First-principles data

(111) AlTcZr2 surface [Fm-3m]
functional: r2SCAN
E_vac − EF: 4.0 eV

(100) Rh7La3As4 surface [C2/m]
functional: r2SCAN
E_vac − EF: 3.5 eV

(100) SnPd2Lu2 surface [P4/mbm]
functional: r2SCAN
E_vac − EF: 3.4 eV

(11-20) La3C2 surface [R-3m]
functional: r2SCAN+D4
E_vac − EF: 2.1 eV

(110) GaBaN surface [C2/m]
functional: r2SCAN
E_vac − EF: 1.9 eV

(110) HfTe4 surface [P4/mcc]
functional: r2SCAN+rVV10
E_vac − EF: 4.5 eV

Y2AlH2 [I4/mmm], (103) surface
functional: r2SCAN
E_vac − EF: 3.4 eV

(311) OsTcTi2 surface [Fm-3m]
functional: r2SCAN+rVV10
E_vac − EF: 3.9 eV